We ran r²SCAN on a neutral Cu-site vacancy in Cu4PtLa in No. 216 (24-atom host supercell, chemical potentials taken from the elemental phases) and found that its formation energy is 0.5 eV.

We ran PET-OMat-S (machine-learned potential) on a neutral P-site vacancy in BeNaP in No. 194 (54-atom host supercell, chemical potentials taken from the elemental phases) and found that its formation energy is 4.2 eV.